First-principles data

Crystal & Method & Remark & log10(k∞,max/s⁻¹) at 200 °C & log10(k∞,max/s⁻¹) at 300 °C & log10(k∞,max/s⁻¹) at 400 °C \\
\hline
gas-phase reaction GeMe3(OiPr) → GeMe3 + OiPr & a collision-limit estimate on ωB97M(2)//PBE0-D3(BJ) & not checked against measurements & -25.3 & -17.5 & -12.0 \\